Simulation summary

We ran r2SCAN+rVV10 on the band of the free N-H stretch of weakly hydrogen-bonded NH2 bonded to Hf and Si (one mode per cell) at the reacting site after the step N-H* + HfCl4 → N-HfCl3* + HCl on α-cristobalite SiO2(101) at a coverage of 4.9 NH2 nm⁻² (in-plane cell area of 1.6 nm²) (remark: not checked against measurements; one of several forms of this termination; the product may have lower forms) and found that its infrared intensity per cell for polarization perpendicular to the surface is 10 km/mol.